{"formula": "Nb(110) with 3.3 Br per nm² on its terrace", "case": "etch step *NbBr2 + *Br → NbBr3(g) (the Nb is an adatom, and takes Br from the terrace), 1.23 nm² cell", "xc": "rev-vdW-DF2//r2SCAN+rVV10", "remark": "not checked against measurements; the open-shell product is less sure", "max_(i<j) (E_j − E_i) along the reaction path, including desorption [eV]": 5.57}
{"formula": "Sr₃In₁₁", "sg": "Immm", "case": "crystal structure from r²SCAN, cell edges a, b, c in order of increasing length", "xc": "r2SCAN + Boltzmann transport with a constant mean free path", "remark": "this method missed its lab check; a component's sign depends on the scattering that is assumed; the bands' parts of the mean Hall coefficient nearly cancel, so unequal scattering could change even its sign", "low-field ordinary Hall constant at 295 K for a field applied along the a direction (positive if hole-like) [×10⁻¹⁰ m³/C]": 1.73, "ordinary Hall effect (OHE) coefficient in a weak b-axis magnetic field at 295 K (negative for electrons) [×10⁻¹⁰ m³/C]": 4.32, "normal Hall coefficient at 295 K in a weak magnetic field parallel to c (negative for n-type conduction) [×10⁻¹⁰ m³/C]": -3.06, "direction-averaged ordinary low-field Hall coefficient R_H at 295 K (negative for electrons) [×10⁻¹⁰ m³/C]": 0.999}
{"formula": "reaction IrO(chd)* → Ir(chd)* + O* on Ir(211)", "case": "chd: 1,3-cyclohexadiene", "xc": "optB88-vdW//rev-vdW-DF2", "remark": "the same calculation in rev-vdW-DF2 missed its lab check; the saddle has no imaginary mode on a rigid slab", "transition-state energy relative to the adsorbed reactant [eV]": 0.34}
{"formula": "amorphous SiO2 with 4.1 OH per nm²", "case": "reaction O-H* + O-SiH2(NHtBu)* → (O)2SiH2* + tBuNH2 (later ligand exchange; following O-H* + SiH2(NHtBu)2 → O-SiH2(NHtBu)* + tBuNH2; the grafted Si is bonded to one O of the surface), 1.45 nm² cell", "xc": "ωB97M-V//r2SCAN+rVV10 with a CCSD(T) cluster correction", "remark": "r2SCAN+rVV10 missed its lab check on barriers; may be largely strain; one patch of a glass that a learned potential made", "E_act, measured from the start of the reaction coordinate [eV]": 0.53, "reverse activation barrier measured from the adsorbed final state [eV]": 0.43, "ΔE‡_overall, largest rise from any state to a subsequent one, desorption step included [eV]": 0.79}
{"formula": "single gas-phase pair of neutral Mn and La atoms", "case": "lowest electronic state found, relative to the separated-atom limit", "xc": "scalar-relativistic PBE0", "remark": "not checked against measurements", "interatomic potential energy U(r) at r = 0.3 Å [eV]": 8661.4, "interatomic potential energy U(r) at r = 0.35 Å [eV]": 5833.1, "interatomic potential energy U(r) at r = 0.4 Å [eV]": 4086.3, "interatomic potential energy U(r) at r = 0.45 Å [eV]": 2905.9, "interatomic potential energy U(r) at r = 0.5 Å [eV]": 2070.0, "interatomic potential energy U(r) at r = 0.6 Å [eV]": 1112.6}
{"formula": "gaseous Cr(CO)4", "case": "name: tetracarbonylchromium", "xc": "ωB97M-V//ωB97X-D3(BJ)", "ionisation energy (vertical) [eV]": 7.77}
{"formula": "W (110), bare", "case": "MoCl5 adsorbed on a full inhibitor layer of diethyl disulfide (bound by Et2S2 → 2 C2H5S*; 2.7 per nm²), less one molecule per cell,, 10 Pa gas pressure, 1.48 nm² cell", "xc": "transition-state theory on optB88-vdW//r2SCAN+rVV10", "remark": "not checked against measurements; the inhibitors move aside, over an unknown barrier; with estimated vibrations", "log10 of the equilibrium fractional coverage by the intact molecule at 400 °C, ignoring reactions": 0.0}
{"formula": "wurtzite polymorph of ZnO with S substituting for 2.08 of every 100 anions", "case": "Zn₄₈O₄₇S cell at its equilibrium lattice parameters", "xc": "HSE", "remark": "the same calculation in r2SCAN+rVV10 missed its lab check", "ε_∞ perpendicular to c": 3.77, "ε∞ (E ∥ c)": 3.84}
{"formula": "aqueous-phase [WO(HO₂)(H₂O₂)(O₂)(OH)]", "case": "roughly pentagonal bipyramidal, singlet, ligand bound by 3 O and 2 OH, protonated at O and coordinated O ×2; ligand, in any protonation state: peroxide", "xc": "ωB97M-V/SMD//B3LYP-D4 with no outer waters", "energy of the highest occupied molecular orbital [eV]": -10.184, "ε_LUMO (orbital may be diffuse) [eV]": 0.407, "solvation energy from a continuum solvent model [kJ/mol]": -126.7, "molecular dipole moment [D]": 11.20}
{"formula": "an isolated pair of neutral Cu and Kr atoms", "case": "lowest electronic state found, classical scattering by the repulsive part of the potential, by centre-of-mass energy", "xc": "scalar-relativistic CCSD(T)", "remark": "not checked against measurements", "momentum-transport cross section for collisions at 100 eV [Å²]": 3.77, "momentum-transport cross section for collisions at 300 eV [Å²]": 2.37, "momentum-transport cross section for collisions at 1000 eV [Å²]": 1.35, "momentum-transport cross section for collisions at 3000 eV [Å²]": 0.694}
{"formula": "lanthanum-doped wurtzite Al₀.₇₅Sc₀.₂₅N (16.7% of cation sites)", "case": "σ = 0, Al₂₈Sc₁₂La₈N₄₈ SQS (one configuration), homogeneous P reversal, wurtzite → h-BN-like → inverted wurtzite", "xc": "GGA-PBEsol", "remark": "not checked against measurements", "barrier height for polarization switching [meV per formula unit]": 140.4, "energy of the switched state relative to the initial state, with the dopant sites unchanged [meV per formula unit]": -6.5, "P_s along c (ΔP/2) [μC cm⁻²]": 102.6}
{"formula": "reaction Ru(chd)(CO)3* → Ru(cyclo[CH2CHCHCHCHCH])(CO)3* + H* on Ru(0001)", "case": "chd: 1,3-cyclohexadiene", "xc": "harmonic transition-state theory on rev-vdW-DF2", "remark": "this method missed its lab check on barriers", "base-10 logarithm of the forward reaction rate constant in s⁻¹ at 200 °C": 10.2, "base-10 logarithm of the forward reaction rate constant in s⁻¹ at 300 °C": 10.9, "base-10 logarithm of the forward reaction rate constant in s⁻¹ at 400 °C": 11.4, "log10 of the reverse rate constant in s⁻¹ at 300 °C, per site at unit coverages": 5.2, "log10 of the reaction probability per gas-surface collision at 300 °C": 0.0}
{"formula": "molybdenite (MoS₂)", "sg": "P6₃/mmc", "case": "Mo-site Zr", "xc": "G0W0@r2SCAN + r2SCAN+rVV10 relaxation energies", "remark": "less sure for a partly filled d or f shell; not converged with the cell's size; not checked against measurements", "acceptor ionization energy (0/−) [eV]": 0.30, "(−/2−) defect level above the top of the valence band [eV]": 0.74}
{"formula": "amorphous InGaZnO4 of low density (5.53 g/cm³)", "case": "O atom (bonded to 1 In, 1 Ga and 1 Zn; 1.96 Å from the defect) at an O vacancy holding two H (charge +2; as one H on metal and a hydroxyl; the missing O was bonded to 2 In, 1 Ga and 1 Zn; nearest metals Ga at 1.7 Å, Zn at 2.0 Å, In at 2.6 Å, In at 2.9 Å and Ga at 3.1 Å)", "xc": "LAK on r2SCAN geometries", "remark": "such values missed their lab check; a learned potential made the glass", "C_Q(¹⁷O) [MHz]": -4.30}
{"formula": "atomic N adlayer on the Mo/Si-terminated (110) surface of tetragonal MoSi₂", "case": "lateral cell area: 1.25 nm²", "xc": "r2SCAN+rVV10//rev-vdW-DF2", "remark": "not checked against measurements; the surface itself rearranges; at best metastable in rev-vdW-DF2; lies above a mixture of thinner and denser layers in rev-vdW-DF2; may be far too high, as forms that rebuild the surface were set aside", "E_form per adsorbate (mean, 11.2 nm⁻², N₂(g) reference) [eV]": -0.56}
{"formula": "Si(100)-(2×1), with one H on each dimer atom", "case": "etch step (*Si)2(*SiH)SiH + H2O(g) → (*Si)2(*SiH)Si(OH) + H2(g) (H2O replacing H), 1.18 nm² cell", "xc": "r2SCAN+rVV10", "length of the newly formed Si-O bond in the product [Å]": 1.66}